{"formula": "orthorhombic K2PdS2(100) surface", "sg": "Pbam", "case": "10.2 Å thick", "xc": "HISS", "ionization potential [eV]": 4.70}
{"formula": "orthorhombic Rh2Si(100) surface", "sg": "Pnma", "case": "10.7 Å thick", "xc": "HSEsol", "work function [eV]": 4.49}
{"formula": "monoclinic InSb3S6", "sg": "P21/m", "case": "2D form, number of layers: 2", "xc": "DFT (LDA)", "remark": "doubtful: the cells may differ in a second way, such as a distortion that only some of them made, so their differences needn't come from the stated change", "electron effective mass [m_e]": 0.35}
{"formula": "MgHf2In3", "sg": "Cmmm", "case": "Li substituting for Mg, 1 in 6", "xc": "hybrid DFT (HSE06)", "density of states within about 0.4 eV of the Fermi level [states/eV per atom]": 0.293}
{"formula": "monoclinic Ge4SeTe3", "sg": "Cm", "case": "neutral antisite germanium on the tellurium sublattice (site 2 of 3), relative to the pure elements, supercell of 32 atoms", "xc": "DFT (LDA)", "remark": "doubtful: it includes the strain energy of another functional's geometry", "formation energy [eV]": 1.32}
{"formula": "beta-WP2", "xc": "hybrid DFT (HSE06)", "density of states within about 0.4 eV of the Fermi level [states/eV per atom]": 0.125}
{"formula": "tetragonal Rh2WO6(001) surface", "sg": "P42/mnm", "case": "9.0 Å thick", "xc": "hybrid DFT (HSE06)", "theoretical band gap [eV]": 0.87}
{"formula": "Au2Cu3InSn6", "sg": "Cm", "xc": "HSEsol", "density of states within about 0.4 eV of the Fermi level [states/eV per atom]": 0.299}
{"formula": "TiMnRuSn", "sg": "F-43m", "case": "Co substituting for Mn, 1 in 8", "xc": "DFT-PBEsol", "density of states within about 0.4 eV of the Fermi level [states/eV per atom]": 0.713, "spin polarisation near the Fermi level [%]": -61.44, "net spin moment of the cell [μB]": 5.346, "largest spin moment on one atom [μB]": 1.633}
{"formula": "Pd7Cu5", "sg": "C2/m", "case": "(100) surface, 10.8 Å film", "xc": "DFT-PBEsol", "density of states within about 0.2 eV of the Fermi level [states/eV per atom]": 1.379}
{"formula": "monoclinic In7PdSb8", "sg": "Cm", "case": "two dopants in close proximity", "xc": "DFT (LDA)", "remark": "doubtful: it includes the strain energy of another functional's geometry", "interaction energy of the pair (negative for attraction) [eV]": 0.025}
{"formula": "hexagonal Gd2O3", "sg": "P-3m1", "case": "niobium substituting for gadolinium, substitution level 1/12", "xc": "DFT (r2SCAN)", "remark": "doubtful", "net spin moment of the cell [μB]": 79}
{"formula": "Cd2ZnSeTe2", "sg": "Cmc21", "xc": "Stillinger-Weber (force field)", "volume [Å³/atom]": 29.8}
{"formula": "orthorhombic SrLaTi2O6", "sg": "Pmn21", "xc": "DFT (r2SCAN)", "lattice constant a [Å]": 7.836, "lattice constant b [Å]": 5.544, "lattice constant c [Å]": 5.550}
{"formula": "tetragonal Ti3Nb2Ru5", "sg": "P4/mmm", "xc": "DFT-PBEsol", "elastic constant C33 [GPa]": 361.1, "elastic constant C44 [GPa]": 91.35, "Poisson's ratio (Hill average)": 0.328, "longitudinal speed of sound in a polycrystal [km/s]": 6.249, "transverse speed of sound in a polycrystal [km/s]": 3.161, "elastic Debye temperature [K]": 431.3}
{"formula": "tetragonal Sr2SbBr(101) surface", "sg": "I41/amd", "case": "17.5 Å thick", "xc": "DFT (LDA)", "remark": "doubtful: it includes the strain energy of another functional's geometry", "surface energy [J/m2]": 0.43}
{"formula": "trigonal NaLi2LaP2(10-10) surface", "sg": "P-3m1", "case": "11.1 Å thick", "xc": "MS1", "remark": "doubtful: it includes the strain energy of another functional's geometry", "surface energy [J/m2]": 1.19}
{"formula": "tetragonal MgPd2Zn", "sg": "I4/mmm", "case": "neutral magnesium vacancy, relative to the pure elements, supercell of 32 atoms", "xc": "DFT-PBEsol", "formation energy [eV]": 2.29}
{"formula": "Pd3ZnIn2", "sg": "P4/mmm", "xc": "DFT-PBEsol", "remark": "without LO-TO splitting", "highest zone-center phonon [cm-1]": 173}
{"formula": "Mg3Y3CuSi2", "sg": "P-62m", "case": "(10-10) surface, 6.2 Å film", "xc": "hybrid DFT (HSE06)", "remark": "doubtful: it includes the strain energy of another functional's geometry", "surface energy [J/m2]": 1.38}
{"formula": "tetragonal FeNbGe2(100) surface", "sg": "P4/nmm", "case": "3.6 Å thick", "xc": "DFT-PBEsol", "work function [eV]": 4.43}
{"formula": "Mo3N2", "sg": "R-3m", "case": "(10-11) surface, 4.9 Å film", "xc": "HSE12s", "remark": "doubtful: it includes the strain energy of another functional's geometry", "surface energy [J/m2]": 2.67}
{"formula": "Sn2Ge2S3Se5", "case": "gallium substituting for germanium (next to 2 S and 4 Se) in a sheet, substitution level 1/4", "xc": "DFT (r2SCAN)", "lattice constant a [Å]": 6.381, "lattice constant b [Å]": 7.231, "height between the outermost atoms [Å]": 3.139, "mean distance from the doped site to its 6 nearest neighbours [Å]": 2.575, "change in area per atom [%]": -0.658}
{"formula": "monoclinic Sr2SiO4", "sg": "P21/m", "xc": "SevenNet-l3i5 (machine-learned potential)", "lowest optical phonon at the zone centre (negative if imaginary) [cm⁻¹]": -34.40}
{"formula": "Ba2ScIrO6", "sg": "Fm-3m", "case": "neutral Sc interstitial, 30-atom cell", "xc": "DFT-PBEsol", "density of states within about 0.4 eV of the Fermi level [states/eV per atom]": 0.278, "spin polarisation near the Fermi level [%]": -29.97, "net spin moment of the cell [μB]": 2.933, "largest spin moment on one atom [μB]": 0.773}
{"formula": "orthorhombic Hf3ZnO", "sg": "Cmcm", "xc": "hybrid DFT (HSE06)", "formation energy [eV/atom]": -1.14}
{"formula": "hexagonal CsSnSb(11-20) surface", "sg": "P63mc", "case": "9.0 Å thick", "xc": "hybrid DFT (HSE06)", "electron affinity [eV]": 2.59}
{"formula": "YCuAl2", "sg": "C2/m", "xc": "AM05", "density of states within about 0.4 eV of the Fermi level [states/eV per atom]": 0.530}
{"formula": "tetragonal Au3Ag2", "sg": "P4/m", "xc": "DFT (r2SCAN)", "density of states within about 0.2 eV of the Fermi level [states/eV per atom]": 0.242}
{"formula": "tetragonal ZrTiSi", "sg": "P4/nmm", "xc": "DFT-PBEsol", "density of states within about 0.4 eV of the Fermi level [states/eV per atom]": 0.829}
{"formula": "tetragonal Ag2UF8", "sg": "I4/mmm", "xc": "HISS", "theoretical band gap [eV]": 3.63}
{"formula": "trigonal In4Se3S", "sg": "P-3m1", "case": "neutral selenium vacancy (site 2 of 3), relative to the pure elements, supercell of 48 atoms", "xc": "N12", "remark": "doubtful: it includes the strain energy of another functional's geometry", "formation energy [eV]": 2.13}